Calculated properties

Q: What does SOGGA give for a neutral ruthenium-site vacancy in tetragonal Ta3Ru2Al [P4/mmm, no. 123] (simulation box of 24 atoms)?
A: The density of states N(E) averaged over approximately EF ± 0.4 eV is 0.733 states/eV per atom.

Task: estimate the WC result for zinc-blende HgSe [F-43m].
Answer: theoretical HOMO-LUMO gap 0.000 eV

Task: estimate the r2SCAN result for monoclinic Mg3Zn4Cd2Se9 [Cm, no. 8].
Answer: average distance between Cd and its 4 nearest neighbours 2.653 Å and average distance between Zn and its 4 nearest neighbours 2.470 Å

Q: What does r2SCAN give for Ca12SnSi3O4 [Pm]?
A: The average distance between Si and its 12 nearest neighbours is 3.346 Å and the average distance between Sn and its 12 nearest neighbours is 3.376 Å.